Calculated properties

VAsO4 [Pnna] was studied in DFT-r2SCAN, where its electron density of states mass equals 3.8 m_e, its effective density of conduction states at 300 K equals 1.8e+20 per cm³, its distance to the next conduction band equals 0.00 eV, its hole mass equals 2.6 m_e, its hole density of states mass equals 4.3 m_e and its effective density of valence states at 300 K equals 2.2e+20 per cm³.